Calculated properties

Calculations on HfTa3C2N2 (space group P3m1) with MACE-MPA-0 (machine-learned potential) yield a Hill-averaged shear modulus GH of 133.6 GPa, a Hill-averaged Young's modulus of 347.0 GPa, an elastic modulus C11 of 486.1 GPa, an elastic modulus C12 of 196.9 GPa, an elastic modulus C13 of 171.3 GPa and an elastic modulus C33 of 531.5 GPa.
Calculations on orthorhombic LaInO3 (space group Pnma) with GGA-PBEsol (remark: without LO-TO splitting) yield an ω_max(Γ) of 589 cm^-1.
Calculations on rhombohedral Ge₃C (space group R-3m) ((0001) biaxial strain, ε = +0.8%) with MACE-MPA-0 (machine-learned potential) yield a volume per atom of 17.5 Å^3/atom.
Calculations on cubic Cu₇Si (space group Fm-3m) (under uniaxial strain of +1% in the [110] direction) with GGA-PBEsol yield a volume per atom of 11.4 Å^3/atom.
Calculations on tetragonal CuAg₂AsTe₄ (space group I-4) with MACE-MPA-0 (machine-learned potential) yield an incompressibility of 37 GPa.
With TM, we obtain for rhombohedral SnAg₂Au₃ (space group R32) a volume per atom of 17.7 Å^3/atom.
Calculations on orthorhombic VTiC (space group Cmmm) with r²SCAN yield an enthalpy of formation of -0.69 eV/atom.
With r2SCAN+SOC, we obtain for tetragonal AlNaSe₂ (space group I4/mcm) a theoretical electronic band gap of 2.99 eV.
With rigid-ion Morse (force field), we obtain for Al₂ZnO₄ spinel ((001)-plane biaxial strain: -1.5%, cell clamped out of plane) an elastic strain energy of 6.645 meV per atom and a mean in-plane stress (negative in compression) of -7.889 GPa.
Calculations on hexagonal Rh₆MoW (space group P-6m2) with GGA-PBEsol yield an elastic modulus C33 of 578.1 GPa, an elastic modulus C44 of 137.8 GPa, an isotropic Poisson ratio (VRH) of 0.285, a longitudinal wave velocity of the polycrystalline aggregate of 6.231 km s⁻¹, a transverse elastic wave velocity in the polycrystal of 3.415 km s⁻¹ and an elastic Debye temperature θD of 472.3 K.
Calculations on orthorhombic Al₆P₅As (space group Pmm2) with LAK yield a harmonic average of the effective mass of holes over crystal directions of 0.456 m0.
With HSE, we obtain for SrRuIrSi2 (space group I-4m2) a theoretical electronic band gap of 0.00 eV.
With TPSS, we obtain for FrRbAg2Te2 (space group P-3m1) a volume per atom of 37.4 Å^3/atom.
Calculations on rhombohedral Ga₂PtBa (space group R-3m) with GGA-PBEsol yield a minimum optical phonon frequency ω_min at the Γ point (imaginary modes negative) of 60.09 cm^-1, a basal-plane resistivity due to electron-phonon scattering at 300 K of 44.36 μΩ·cm, a phonon-limited resistivity along the c axis at 300 K of 176.6 μΩ·cm, an e-ph coupling constant of 1.304 and an electronic mean free path ℓ at 300 K of 2.284 nm.
With r2SCAN+D3(BJ), we obtain for tetragonal AgBa₄LiC₂O₁₀ (space group I-42m) an average electron effective mass of 1.72 m0.
With LAK, we obtain for cubic GaPtZrLi (space group F-43m) ((001) biaxial strain, ε = +4.5%) a volume per atom of 16.8 Å^3/atom.